crystal  symmetry  theory  remark  ΔE_mix vs. R-3m BaSrTe2 and R-3m BaCaTe2 [meV per atom]
Ba2SrCaTe4  P2/m  B3LYP  doubtful: it includes the strain energy of another functional's geometry  4.732